First-principles data

(010) orthorhombic TiMo3 surface (space group Cmmm), t_film = 11.2 Å
functional: BEEF-vdW
vacuum work function: 4.7 eV

(11-20) trigonal MgPbSnSe3 surface (space group P3m1), t_film = 6.2 Å
functional: LDA
remark: doubtful: it includes the strain energy of another functional's geometry
specific surface energy: 0.6 J m-2

orthorhombic SrLuCuSe3 (space group Cmcm), Te dopant on a Se site (5-fold site), sublattice concentration 1/18
functional: GGA-PBEsol
energy of substitution: 0.8 eV

tetragonal CaNi4Sn2 (space group I4/mcm)
functional: GGA-PBEsol
volume: 16 Å³ per atom

(010) orthorhombic NiSbO2 surface (space group C2221), t_film = 8.4 Å
functional: HSE
theoretical band gap E_g: 0.0 eV

rhombohedral Cr2GaC (space group R3m)
functional: GGA-PBEsol
minimum optical phonon frequency ω_min at the Γ point (imaginary modes negative): 125.1 1/cm

triclinic BaSrSb2H2 (space group P1)
functional: LDA
density of states N(E) averaged over approximately E_F ± 0.4 eV: 0.114 states/eV per atom

YFBr2, I dopant on a Br site in a sheet, sublattice concentration 1/18
functional: r²SCAN+rVV10
electron affinity (EA): 3.6 eV

(010) orthorhombic Ag5Al surface (space group Cmmm), t_film = 12.1 Å
functional: LDA
specific surface energy: 1.3 J m-2

(11-20) rhombohedral AgCuZn2 surface (space group R-3m), t_film = 8.2 Å
functional: r²SCAN
remark: doubtful
density of states N(E) averaged over approximately E_F ± 0.2 eV: 0.284 states/eV per atom

trigonal CoAl3 (space group P-3m1)
functional: r²SCAN+rVV10
density of states N(E) averaged over approximately E_F ± 0.4 eV: 0.470 states/eV per atom
spin polarization ratio near the Fermi energy: -26.55 %
largest atomic spin magnetic moment: 1.016 μB

tetragonal ScHfIr2 (space group I4/mmm)
functional: r²SCAN+D3(BJ)
density of states N(E) averaged over approximately E_F ± 0.2 eV: 0.415 states/eV per atom
⟨v_F⟩: 5.753 10⁵ m/s